DFT results

## Ta₃Os [Pm3̄n], +1.5% uniaxial strain along [110]
mBEEF results
atomic volume: 16.5 A^3/atom